DFT results

ScAgZn4 (P63mc) by r2SCAN+SOC → density of states within about 0.4 eV of the Fermi energy 0.480 states/eV per atom
Ba2Sr7 intermetallic (P-3m1, no. 164) by optPBE-vdW → density of states within about 0.4 eV of the Fermi energy 1.453 states/eV per atom
Rh10GeAs4 (C2/m, no. 12), substitutional Ag impurity at the Rh site (Ag_Rh) (site 4 of 5), 1 in 30 by DFT-HSE06 → density of states within about 0.4 eV of the Fermi energy 0.303 states/eV per atom
LaCu6Si2 (lanthanum copper silicide) (P4/mmm, no. 123), substitutional Sb impurity at the Si site (Sb_Si), 25% Sb by DFT-r2SCAN → density of states within about 0.4 eV of the Fermi energy 0.349 states/eV per atom
MoVS2Se2 (P-6m2), Al substituting for Mo, 1 in 4 by r2SCAN+D3(BJ) → density of states within about 0.4 eV of the Fermi energy 0.471 states/eV per atom, spin polarisation near the Fermi level -5.80 %, total spin magnetic moment of the cell 4.205 μ_B, largest atomic spin magnetic moment 1.124 μ_B
TiNb4TaC6 (titanium niobium tantalum carbide) (P1, no. 1), neutral vacancy on the C sublattice (V_C) (next to 5 Nb and 1 Ti), 36-atom cell by DFT (LDA) → density of states within about 0.4 eV of the Fermi energy 0.340 states/eV per atom
Ba2NiSbO6 (I4/mmm, no. 139), substitutional Sr impurity at the Ba site (Sr_Ba), 1 in 6 by DFT-HSE06 → density of states within about 0.4 eV of the Fermi energy 0.135 states/eV per atom
Zr4Co7Ge6 (zirconium cobalt germanide) (Im-3m, no. 229), substitutional Mn impurity at the Zr site (Mn_Zr), 25% Mn by DFT (LDA) (remark: doubtful) → density of states within about 0.4 eV of the Fermi energy 0.532 states/eV per atom, total spin magnetic moment of the cell 3.933 μ_B
CsCl-type NiMn, substitutional W impurity at the Mn site (W_Mn), 6.25% W by DFT-PBEsol → density of states within about 0.4 eV of the Fermi energy 0.961 states/eV per atom, spin polarisation near the Fermi level -29.34 %, total spin magnetic moment of the cell 61.14 μ_B, largest atomic spin magnetic moment 3.392 μ_B
ZrMnGa5 intermetallic (P4/mmm, no. 123), neutral Zr-on-Ga antisite defect (Zr_Ga) (11-fold site), 28-atom cell by DFT-HSE06 → density of states within about 0.4 eV of the Fermi energy 0.310 states/eV per atom, spin polarisation near the Fermi level -6.81 %, total spin magnetic moment of the cell 10.03 μ_B, largest atomic spin magnetic moment 3.429 μ_B
Ta8Ir (I4/mmm), neutral Ta vacancy (8-fold site), 27-atom cell by DFT-HSE06 → density of states within about 0.4 eV of the Fermi energy 0.732 states/eV per atom
Ca2MgGa3Al4 intermetallic (P-4m2, no. 115), neutral Mg-on-Ca antisite defect (Mg_Ca), 30-atom cell by DFT (LDA) → density of states within about 0.4 eV of the Fermi energy 0.314 states/eV per atom
CaScAsO (Pmma, no. 51), substitutional S impurity at the O site (S_O), 1 in 8 by DFT-PBEsol → density of states within about 0.4 eV of the Fermi energy 0.033 states/eV per atom
rocksalt CrN, substitutional In impurity at the Cr site (In_Cr), 1 in 16 by DFT-HSE06 (remark: not the ground state) → density of states within about 0.4 eV of the Fermi energy 0.013 states/eV per atom, largest atomic spin magnetic moment 2.690 μ_B
BaGaP2O8 (P-3, no. 147), substitutional Sb impurity at the P site (Sb_P), 1 in 6 by HSEsol → density of states within about 0.4 eV of the Fermi energy 0.447 states/eV per atom
BaAg3Sb2 (barium silver antimonide) (P-1, no. 2) by DFT-HSE06 → density of states within about 0.4 eV of the Fermi energy 0.185 states/eV per atom
Co4PtNi3 (Pmma) by DFT-PBEsol → density of states within about 0.4 eV of the Fermi energy 1.139 states/eV per atom, spin polarisation near the Fermi level -67.30 %, largest atomic spin magnetic moment 1.754 μ_B
MgV2O4 (magnesium vanadium oxide) (R3m, no. 160), substitutional Au impurity at the Mg site (Au_Mg) (4-fold site), 1 in 4 by mBEEF → density of states within about 0.4 eV of the Fermi energy 0.357 states/eV per atom, spin polarisation near the Fermi level 100 %, total spin magnetic moment of the cell 15 μ_B, largest atomic spin magnetic moment 2.028 μ_B
SrLaGa2 intermetallic (P-1, no. 2), substitutional In impurity at the Ga site (In_Ga) (8-fold site), 1 in 16 by DFT-PBEsol → density of states within about 0.4 eV of the Fermi energy 0.833 states/eV per atom
BaPdRhGe2 (barium palladium rhodium germanide) (I-4m2, no. 119), substitutional In impurity at the Pd site (In_Pd), 1 in 5 by DFT-PBEsol → density of states within about 0.4 eV of the Fermi energy 0.641 states/eV per atom
La3Y5S8 (lanthanum yttrium sulfide) (R-3m, no. 166), neutral vacancy on the S sublattice (V_S) (next to 2 La and 4 Y), 32-atom cell by DFT-PBEsol → density of states within about 0.4 eV of the Fermi energy 0.476 states/eV per atom
SrMg2Rh (R3m), Cd substituting for Mg (site 1 of 2), 1 in 16 by DFT-r2SCAN → density of states within about 0.4 eV of the Fermi energy 0.466 states/eV per atom
Hf3Zr5N8 (hafnium zirconium nitride) (P-1, no. 2) by DFT-HSE06 → density of states within about 0.4 eV of the Fermi energy 0.264 states/eV per atom
AgCu4F8 (C2/m), neutral Cu vacancy (site 1 of 2), 26-atom cell by DFT-PBEsol → density of states within about 0.4 eV of the Fermi energy 0.468 states/eV per atom, spin polarisation near the Fermi level -83.56 %, total spin magnetic moment of the cell 5 μ_B, largest atomic spin magnetic moment 0.661 μ_B